Q: What does DFT-r2SCAN give for F trapped at a vacancy in Pd (Fm-3m) (F next to 12 Pd, including the vacancy's formation, F taken from HF with release of H2) (remark: not checked against measurements; run without spin, though r2SCAN would give the crystal moments)?
A: The E$_{sol}$ (no ZPE) is 2.68 eV and the ZPE-corrected solution energy is 2.59 eV.

Task: estimate the DFT-HSE06 result for the complex formed by O-site F and Si-site B (F$_\text{O}$–B$_\text{Si}$) in zircon-type hafnium silicate (charge +1, spin 1/2, about Cs symmetry, nucleus: Hf with 8 O at 2.04 to 2.38 Å, 2.38 Å from the atom with the most spin) (remark: the isotropic part lacks core polarization).
Answer: ¹⁷⁷Hf HFC principal value A$_{ii}$ (lowest in magnitude) -7.35 MHz, ¹⁷⁷Hf principal hyperfine coupling constant (middle by magnitude) -7.63 MHz and largest-magnitude principal value of the ¹⁷⁷Hf hyperfine tensor -9.07 MHz

Task: estimate the HSE06 ΔSCF on r²SCAN+rVV10 geometries result for a surface O atom (bonded to Ga and In, and to Ga of the adsorbate; 0.4 Å below the adsorbate-free surface's top heavy atom; one of 2 alike) beside the adsorbed product of the step O-H* + O-GaMe2* → (O)2GaMe* + CH4 (earlier: GaMe3 binds at O-H and loses Me as CH4) on amorphous InGaZnO$_{4}$ with a surface OH density of 6.9 nm⁻² (coverage 0.86 per nm²) (remark: its lab check passed, but had no case like this; one small patch, and a learned potential made the glass; the surface is metastable, as it has a lower form; the product may have lower forms).
Answer: E$_{B}$(O 1s) (adsorbate-free surface E$_{vac}$ = 0, calibrated to one experimental line) 535.29 eV and XPS chemical shift of O 1s from the substrate component 0.75 eV

Q: What does HSE06 on r²SCAN+rVV10 geometries give for the monoclinic polymorph of HfO$_{2}$ (space group P21/c) (clamped to the polar phase's (101) plane at +3% biaxial strain, in its own lowest orientation) (remark: not checked against measurements)?
A: The energy relative to the polar o-phase (Pca2_1) film is -38.6 meV per formula unit.

Q: What does r²SCAN with half a core hole give for an O atom (neighbours Ga at 1.90 Å (which has 5 O), In at 2.16 Å (5 O), In at 2.17 Å (6 O); 3.92 Å from the defect) at an O vacancy (charge 0; the missing O was bonded to 1 In and 2 Ga; nearest metals Ga at 1.4 Å, Ga at 1.7 Å, In at 2.3 Å, Ga at 3.5 Å and Zn at 3.6 Å) in amorphous oxide with a metal composition of In:Ga:Zn = 2:3:1 (1 eV broadening, energy scale calibrated to ZnO's measured peak) (remark: not checked against measurements; a learned potential made the glass)?
A: The maximum cross-section σ$_{max}$ of the 1st of 3 O K-edge absorption peaks is 1.25 Mb, the O K-edge absorption cross section at the 2nd of 3 peaks is 0.88 Mb and the oxygen K-edge X-ray absorption cross section at peak 3 of 3 is 0.66 Mb.

Q: What does PBEsol on r²SCAN geometries give for Au on Nb's site in NbSi2 (P6222) (rich limits set by the pure elements or spontaneous vacancies, ignoring other compounds) (remark: not checked against measurements)?
A: The heat of solution of bulk gold at the Nb-rich limit is 3.36 eV and the heat of solution of bulk gold at the Si-rich limit is 1.39 eV.

Q: What does TASK give for extra O atom at an interstitial site near the amorphous HfO$_{2}$/amorphous In$_{3}$GaZn$_{2}$O$_{8}$ interface (0.3 Å into the amorphous In3GaZn2O8 from interface 2, bonded to 1 Hf + 1 In + 1 O at charge 0, bonded to 2 Hf + 1 In at charge -2) (remark: one site in one model; shallow levels aren't counted; its depth differs with its charge)?
A: The preferred charge state for a Fermi level at the valence band top of amorphous In$_{3}$GaZn$_{2}$O$_{8}$ is 0.00 e and the equilibrium charge state at E$_{F}$ = E$_{C}$ in a-In$_{3}$GaZn$_{2}$O$_{8}$ is -2 e.

Task: estimate the r²SCAN+rVV10 result for a free-standing (100) film of 8 cation layers cut from anatase (I41/amd) TiO2 (2×1 cell, with 4 NH3 taken up on each face per 72 Å² cell) (remark: not checked against measurements).
Answer: surface stress σ$_{s}$ parallel to the 7.55 Å side of the cell (+ tensile, − compressive) 1.18 N/m, surface stress component perpendicular to the 7.55 Å axis (positive in tension) 0.92 N/m and shear surface stress along the 7.55 Å cell edge (absolute value) 0.00 N/m

Q: What does rev-vdW-DF2 give for an ordered monolayer of the thiol C10H5F17S (R-SH → RS* + H*, R = 1H,1H,2H,2H-perfluorodecyl, H* on a surface anion) on adsorbate-free monoclinic ZrO$_{2}$(001) surface (2.48 molecules per nm², 2 per cell) (remark: this kind of calculation missed its lab check; includes a rearrangement of the surface)?
A: The monolayer thickness d between the uppermost atoms of the uncoated substrate and of the molecules, neglecting H is 10.2 Å.

Task: estimate the LC-ωPBE-D3(BJ)/SMD//B3LYP-D4 result for the aqueous cleavage of the Si-O bond of Si(CH3)2(OH)-OH (a cluster model of a low-k organosilicate) by water (helped by H3PO4) (3 further explicit waters, etchant at 1 mol/L, direct path with no adduct) (remark: this method missed its lab check).
Answer: overall free-energy barrier ΔG‡ (25 °C, largest climb from the reactants or any earlier minimum) 86.8 kJ mol⁻¹ and log10 of the pseudo-first-order Eyring rate constant per bond in s⁻¹ at 25 °C and 1 mol/L etchant -2.4

Task: estimate the DFT-r2SCAN result for interstitial F in Os (P63/mmc) (most stable site, F next to 4 Os, F taken from F2 gas) (remark: not checked against measurements).
Answer: E$_{sol}$ (no ZPE) 4.92 eV and ZPE-corrected solution energy 4.99 eV

Q: What does G0W0@ωB97X-D3(BJ)//ωB97X-D3(BJ) give for gaseous IrF2 (name: iridium difluoride) (remark: not checked against measurements)?
A: The ionisation energy of occupied level 1, counted from the highest, degenerate levels grouped is 9.9 eV, the ionisation energy of occupied level 2, counted from the highest, degenerate levels grouped is 11.0 eV, the ionisation energy of occupied level 3, counted from the highest, degenerate levels grouped is 11.2 eV, the ionisation energy of occupied level 4, counted from the highest, degenerate levels grouped is 11.7 eV, the ionisation energy of occupied level 5, counted from the highest, degenerate levels grouped is 14.6 eV and the ionisation energy of occupied level 6, counted from the highest, degenerate levels grouped is 15.3 eV.

Task: estimate the DFT-PBEsol result for an individual Hf atom on the (211) surface of W.
Answer: shortest distance to an W atom at the transition state of the lowest-barrier hop 2.62 Å, h$_{TS}$ of the easiest hop (zero at the clean surface's outermost atom) 1.34 Å, q$_{Bader}$ at the saddle point of the easiest hop 0.78 e and adatom local spin magnetic moment, magnitude, by Hirshfeld analysis at the saddle of the minimum-barrier hop 0.00 μ_B

Task: estimate the transition-state theory with Eckart tunneling on ωB97M-V//ωB97X-D3(BJ) result for the gas-phase ligand exchange PtH(CH$_{3}$)(cod) + BH$_{3}$ → PtH$_{2}$(cod) + BH$_{2}$CH$_{3}$ (cod: 1,5-cyclooctadiene) (remark: not checked against measurements; overstated, as the saddle lies below the reactants).
Answer: log10 of the per-collision reaction probability at 100 °C in the high-pressure limit -2.6, log10 of the per-collision reaction probability at 200 °C in the high-pressure limit -3.1, log10 of the per-collision reaction probability at 300 °C in the high-pressure limit -3.4 and log10 of the per-collision reaction probability at 400 °C in the high-pressure limit -3.6

Q: What does DFT-r2SCAN give for O-site S (S$_\text{O}$) in β-gallium oxide (C2/m) (charge +4, on the O site with 3 Ga at 1.84 to 1.94 Å) (remark: metastable, as the same atoms form a lower defect)?
A: The Bader atomic charge at a single O site (distance to defect centre: 2.0 Å) is -1.28 e, the Bader atomic charge at a single O site (distance to defect centre: 2.1 Å) is -1.25 e, the Bader atomic charge at a single Ga site (distance to defect centre: 2.2 Å) is 1.89 e, the Bader atomic charge at a single Ga site (distance to defect centre: 2.3 Å) is 1.82 e, the Bader atomic charge at a single O site (distance to defect centre: 2.7 Å) is -1.28 e and the Bader atomic charge at a single O site (distance to defect centre: 2.8 Å) is -1.30 e.

Task: estimate the r²SCAN ΔSCF result for an In atom (neighbours O at 2.02, 2.06, 2.11, 2.25 and 2.27 Å; nearest metal Zn at 3.14 Å; 2.31 Å from the defect) at an O vacancy (charge +2; the missing O was bonded to 2 In and 2 Zn; nearest metals Zn at 1.7 Å, In at 2.2 Å, In at 2.3 Å, Zn at 2.9 Å and Zn at 3.2 Å) in amorphous ternary oxide containing indium and zinc in a mole ratio of 1 to 2 (remark: not checked against measurements; a learned potential made the glass; without the cell's charged background, about 0.2 eV higher per unit of positive charge).
Answer: In 3d binding energy relative to the average for indium in the defect-free film -0.06 eV

Task: estimate the DD-PBE0 on HSE06 geometries result for Hf on Y's site next to N on O's site in cubic Y2O3 (Ia-3) (charge -1, spin 1/2, on the Y site with 6 O at a mean 2.28 Å, about C1 symmetry, nucleus: O with 4 Y at 2.22 to 2.29 Å, 4.16 Å from the atom with the most spin).
Answer: ¹⁷O Fermi contact term -16.6 MHz, ¹⁷O dipolar hyperfine coupling T (A∥ = a$_{iso}$ + 2T) -3.55 MHz, nuclear quadrupole coupling constant of ¹⁷O -0.90 MHz and net unpaired spin inside the atomic Voronoi polyhedron 0.067 electrons

Q: What does transition-state theory on HSE06-D3(BJ)//r²SCAN+rVV10 with a ωB97M-V cluster correction give for the reaction O-H* + O-SiH3* → (O)2SiH2* + H2 (later ligand exchange; following O-H* + SiH3(NiPr2) → O-SiH3* + HNiPr2; the grafted Si is bonded to one O of the surface) on (OH + H)/Si(100)-(2×1) at one pair per dimer with all OH along the same edge of the row (1.18 nm² cell) (remark: r2SCAN+rVV10 missed its lab check on barriers; may be largely strain)?
A: The log_10 of the elementary rate constant k in s⁻¹ for passage over the barrier at T = 100 °C is -11.2, the log_10 of the elementary rate constant k in s⁻¹ for passage over the barrier at T = 200 °C is -6.5, the log_10 of the elementary rate constant k in s⁻¹ for passage over the barrier at T = 300 °C is -3.5 and the log_10 of the elementary rate constant k in s⁻¹ for passage over the barrier at T = 400 °C is -1.3.

Q: What does DFT-PBEsol give for Nb2 on θ-TaN(0001) terminated by a full NH layer in place of the next N (lowest heaped or upright form) (remark: an idealized termination)?
A: The d$_{min}$(Nb-Nb) in the cluster is 2.32 Å, the d$_{min}$ to surface N is 2.06 Å, the Bader net charge on the supported cluster (positive = electron-deficient) is 0.87 e, the cluster net spin magnetic moment from Hirshfeld analysis is 1.8 μ_B and the cluster–support adhesion energy, E$_{adh}$ (gas-phase cluster fixed in the adsorbed geometry as reference, positive for binding) is 4.35 eV.

Task: estimate the RPBE//rev-vdW-DF2 result for the reaction Co(acac)3* → Co(CH3C(O)CHC(CH2)O)(acac)2* + H* on Co/Si-terminated CoSi(100) precovered with 14.1 Si per nm² (1.56 nm² cell, acac: acetylacetonate) (remark: the surface itself rearranges).
Answer: energy of the activated complex relative to the reactant in the gas phase 2.59 eV and ΔΔE_TS (covered − clean, each vs. gas phase) 0.79 eV

Task: estimate the DFT-PBEsol result for rock-salt-structured MgO with 2 Hf-for-Mg substitutions and 2 Mg vacancies among 16 formula units (lowest arrangement found, stress-free, space group C2/m, pseudocubic axes a ≤ b ≤ c, single domain at 0 K and fixed strain) (remark: the same calculation in r2SCAN+rVV10 missed its lab check; r2SCAN+rVV10 misses the rise in permittivity seen in real (Be,Mg)O films).
Answer: smallest eigenvalue of the static dielectric tensor 10.2, middle eigenvalue of the static dielectric tensor 13.9 and max. principal static k-value 15.2

Q: What does r²SCAN on HSE06 geometries give for the complex formed by O-site F and O-site C (F$_\text{O}$–C$_\text{O}$) in α-alumina (charge +1, spin 1, about C1 symmetry, nucleus: O with 4 Al at 1.86 to 1.98 Å, 2.72 Å from the atom with the most spin) (remark: the ground state is unsure; in a test radical the isotropic part was over 25% off the all-electron value)?
A: The ¹⁷O Fermi contact term is -13.1 MHz and the ¹⁷O dipolar hyperfine coupling T (A∥ = a$_{iso}$ + 2T) is -3.50 MHz.

Task: estimate the DFT-r2SCAN result for vacancy-mediated Rh diffusion in Ru$_{2}$Al$_{3}$ (I4/mmm) (starting from Rh on Al's site and a vacancy of Al, whose lowest pair has Rh moved to Ru's site) (remark: not checked against measurements; an upper bound; activation energies built on it missed their lab check).
Answer: migration barrier within the (001) plane 1.54 eV, upper bound on the barrier to 3D long-range migration, E$_{m}$ 3.53 eV and peak energy of the highest impurity–vacancy exchange step, measured from the most strongly bound impurity–vacancy pair 1.44 eV

Q: What does HSE06 on r²SCAN geometries give for an O atom (bonded to 4 Zn; 3.06 Å from the defect) at interstitial H (charge -1; as H on metal; nearest metals Zn at 1.6 Å, In at 1.9 Å, Zn at 2.4 Å, Zn at 3.1 Å and Zn at 3.4 Å) in amorphous ternary oxide containing indium and zinc in a mole ratio of 1 to 3 (remark: such values missed their lab check; a learned potential made the glass; usually not the lowest form at this charge)?
A: The ¹⁷O quadrupole coupling constant (C_Q) is 1.32 MHz.

Task: estimate the harmonic transition-state theory on optB88-vdW//rev-vdW-DF2 result for SiCl$_{4}$* scission to SiCl$_{3}$* + Cl* on Si-terminated RhSi (011) (MnP structure type, axis convention b < a < c) precovered by 10.1 F nm⁻² (1.58 nm² cell) (remark: the same calculation in rev-vdW-DF2 missed its lab check on clean surfaces' barriers; the surface itself rearranges; the layer rearranges into a lower form than its reference; the layer has a lower arrangement that the search missed; the saddle has no imaginary mode on a rigid slab; counts from the reactant's rearranged layer; the top may be too high, as its layer is in a higher form than the reactant's; may include a further rebuilding of the surface; the saddle is mainly another motion than the bond's breaking; may be too fast, as any rise to the separated fragments isn't counted).
Answer: log10(k$_{1}$/s⁻¹), forward step, T = 200 °C -9.8, log10(k$_{1}$/s⁻¹), forward step, T = 300 °C -6.0 and log10(k$_{1}$/s⁻¹), forward step, T = 400 °C -3.3

Task: estimate the DFT-r2SCAN result for an O atom (bonded to 2 Ga and 1 Zn; 2.98 Å from the defect) (the higher in coupling of 2 such) at an O vacancy holding one H (charge +1; as H on metal; the missing O was bonded to 2 Ga and 1 Zn; nearest metals Ga at 1.9 Å, Ga at 1.9 Å, Zn at 2.3 Å, Zn at 3.6 Å and Zn at 3.7 Å) in amorphous oxide with a metal composition of In:Ga:Zn = 1:4:1 (remark: such values missed their lab check; a learned potential made the glass).
Answer: ¹⁷O quadrupole coupling constant (C_Q) 6.17 MHz and η$_{Q}$ 0.72

Task: estimate the DFT-PBEsol result for migration of the Si interstitial in zinc-blende gallium arsenide (F$\bar{4}$3m) (path: the lowest for long-range travel, charge 0).
Answer: activation energy for migration 0.46 eV

Task: estimate the r²SCAN on HSE06 geometries result for Ga-site Pd (Pd$_\text{Ga}$) in wurtzite gallium nitride (charge -1, spin 1, about Cs symmetry, nucleus: Pd with 4 N at 2.14 to 2.16 Å, part of the defect and with the most spin).
Answer: net unpaired spin inside the atomic Voronoi polyhedron 1.128 electrons

Task: estimate the r²SCAN ΔSCF result for the complex formed by C-site P and Si-site Be (P$_\text{C}$–Be$_\text{Si}$) in 4H-silicon carbide (4H polytype, charge -1, on the Si site with 4 C at 1.89 to 1.90 Å and the C site with 4 Si at 1.89 Å, atom: Si with 3 C at 1.86 to 1.87 Å and 1 P at 2.14 Å, 2.1 Å from the defect) (remark: such values missed their lab check; the frozen core may make Si's shifts 10 to 20% too large).
Answer: Si 2p XPS chemical shift vs. the equivalent site in the defect-free crystal -0.54 eV, Si 2p XPS chemical shift vs. the mean of all silicon sites in the defect-free crystal -0.52 eV, initial-state term of ΔE$_{B}$(Si 2p) (defective minus perfect crystal, same site) -0.44 eV and final-state term of the Si 2p CLS (referenced to the equivalent site in the defect-free bulk) -0.10 eV

Q: What does optB88-vdW//rev-vdW-DF2 give for the elementary step H$_{2}$* → 2 H* on the Al-terminated (110) surface of Al$_{3}$Ti bearing 17.1 preadsorbed Al per nm² (1.4 nm² cell) (remark: the same calculation in rev-vdW-DF2 missed its lab check on clean surfaces' barriers; DFT didn't follow the whole path)?
A: The transition-state energy relative to the adsorbed reactant is 1.01 eV, the reverse reaction barrier with respect to separately adsorbed products is 0.85 eV and the energy of the activated complex relative to the reactant in the gas phase is 0.95 eV.

Q: What does r²SCAN+rVV10 give for the band of the in-plane vibration of H bonded to three Co (2 modes per cell) at the reacting site after the step aniline → NHPh* + H* (aniline dissociates at a bond to H) on clean Co(0001) (0.8 nm² cell) (remark: not checked against measurements; the product may have lower forms)?
A: The out-of-plane IR intensity per cell is 0.9 km/mol.

Task: estimate the ωB97X-D3(BJ) result for gaseous Se(NH2)(NEt2)⁻ (doublet, anion of: amido(diethylamido)selenium) (remark: the ion is at best metastable).
Answer: minimum Se–N distance between central atom and ligand 2.064 Å, longest Se(center)–N(ligand) distance 2.099 Å and N-Se-N bond angle 149 degrees